DFT results

1. ScY2LaP4 (Imma), Imma ordering, 62% unlike pairs: PET-OMat-S (machine-learned potential) GH 49.90 GPa, E_VRH 123.9 GPa, Γ-point frequency of the computational cell's topmost phonon branch 316.5 cm-1, relative energy vs. P2/m ordering 10.86 meV atom⁻¹, Poisson's ratio (Hill) 0.242, polycrystalline longitudinal elastic wave velocity vl 5.803 km s⁻¹
2. Ni3W (Pm-3n): DFT (r2SCAN) D(E) averaged from about 0.2 eV below to about 0.2 eV above EF 0.234 states/eV per atom, GH 60.38 GPa, E_VRH 168.5 GPa, single-crystal elastic constant C11 493.2 GPa, single-crystal elastic constant C12 154.8 GPa, single-crystal elastic constant C44 25.08 GPa
3. trigonal Se (P3121): rev-vdW-DF2 bulk modulus B0 27 GPa [lab value: bulk modulus 8.3 GPa (298 K)]
4. CuMoFe2Pt4 (P4/mmm), +1.5% biaxial strain in the (001) plane: PBEsol+SOC D(E) averaged from about 0.2 eV below to about 0.2 eV above EF 0.683 states/eV per atom, maximum local spin moment 2.896 μB, maximum absolute site-resolved orbital moment m_orb 0.067 μB
5. Pt7Cr (Fm-3m): PET-OMat-S (machine-learned potential) (remark: without LO-TO splitting) highest phonon wavenumber at q = 0 (without LO–TO splitting) 192 cm-1
6. Pb7SSe4Te2 (R-3m), uniaxial strain ∥ [11-20]: -0.8%: DFT (r2SCAN) c 75.97 Å, theoretical density 8.007 g cm⁻³, mean NN distance 3.094 Å, min. Pb–1NN distance 3.019 Å, maximum distance from Pb to its first-shell neighbors 3.232 Å, strain averaged over the two transverse directions 0.254 %
7. PdSrS2O (Cmcm): DFT-PBEsol E_f -1.07 eV atom⁻¹
8. In2ZnGeO6 (R3), uniaxial strain ∥ [0001]: -0.8%: G0W0+BSE BSE refractive index at 589 nm 2.105
9. Y4Sb3Bi (Cmmm): hybrid DFT (HSE06) D(E) averaged from about 0.2 eV below to about 0.2 eV above EF 0.084 states/eV per atom
10. C10HgMn2O10 (P-1): rVV10 computed smallest valence-to-conduction band gap at the same k-point 2.581 eV
11. In2Al2PAsSb2 (Amm2): DFT (r2SCAN) a-axis length 4.317 Å, length of lattice vector b 8.515 Å, c 12.18 Å, theoretical density 4.695 g cm⁻³, mean NN distance 2.549 Å
12. CdSbO2F (P2_1/m), uniaxial strain ∥ [010]: +1%: r2SCAN+rVV10 computed bandgap 2.39 eV
13. Ge5S2Se2Te (R3m): DFT (r2SCAN) electron band mass 0.27 m_0
14. CsPbInCl6 (P312), +0.75% biaxial strain in the (0001) plane: MACE-MPA-0 (machine-learned potential) atomic volume 40.0 Å³ per atom
15. Al2TiY3O9 (P-3m1), lattice fixed to that of La3TiAl2O9: DFT-PBEsol D(E) averaged from about 0.4 eV below to about 0.4 eV above EF 0.340 states/eV per atom, electron spin polarization in an energy window around EF 37.55 %, maximum local spin moment 0.408 μB
16. Ru2Hf2SiGe3 (Amm2): PET-OMat-S (machine-learned potential) (remark: without LO-TO splitting) highest phonon wavenumber at q = 0 (without LO–TO splitting) 390 cm-1
17. W2SnHfO10 (Cm): GW (G₀W₀@r2SCAN) computed bandgap 1.76 eV
18. MoH3F3 (R3m), at 12 GPa: evGW0@r2SCAN computed bandgap 5.47 eV
19. AuScCaSe3 (P2_1/m): DFT (r2SCAN) Ca-site bond length averaged over the 6 nearest neighbours 3.031 Å
20. Hf5TaO12 (C2/m): DFT-PBEsol D(E) averaged from about 0.4 eV below to about 0.4 eV above EF 0.323 states/eV per atom
21. C16H30Si2 (P-1), at 0.5 GPa: sX-LDA computed bandgap 4.41 eV
22. Sn2LuLa2 (Immm): hybrid DFT (HSE06) computed bandgap 0.00 eV
23. HgCsN3O6 (R3), (0001) plane strained biaxially by -3%: DFT (r2SCAN) (remark: doubtful) directionally averaged hole effective mass (harmonic mean) 1.317 m_0
24. rubidium tetrafluoroaurate(III) (P4/mmm), lattice fixed to that of CsAuF4: r2SCAN+rVV10 D(E) averaged from about 0.2 eV below to about 0.2 eV above EF 0.156 states/eV per atom
25. La3Se2S (Immm): MACE-MPA-0 (machine-learned potential) GH 34.47 GPa, E_VRH 89.08 GPa, Poisson's ratio (Hill) 0.292, polycrystalline longitudinal elastic wave velocity vl 4.373 km s⁻¹, transverse sound velocity vt of the polycrystalline aggregate 2.369 km s⁻¹, elastic Debye temperature θD 261.3 K
26. Cd5Hg3S7Se (P3m1): MS2 (remark: doubtful: it includes the strain energy of another functional's geometry) E_f -0.46 eV atom⁻¹
27. Ga2SeS (P-6m2): GW (G₀W₀@PBEsol) computed bandgap 2.10 eV
28. Al6InSb7 (R3), lattice fixed to that of InGa6Sb7: DFT (LDA) electron band mass 0.30 m_0
29. CuKRbP (P2_1/m): PET-OMat-S (machine-learned potential) E_f -0.32 eV atom⁻¹
30. Cs2RbTl3I6 (C2/m): DFT-PBEsol atomic volume 46.8 Å³ per atom
31. Pb6SSeTe4 (Cm), (100) plane strained biaxially by -2%: MACE-MPA-0 (machine-learned potential) elastic strain energy 8.064 meV atom⁻¹, average in-plane normal stress (+ tensile, − compressive) -2.132 GPa
32. Zn3Cr4Hf (P4/mmm): DFT (r2SCAN) (remark: not the ground state) atomic volume 15.4 Å³ per atom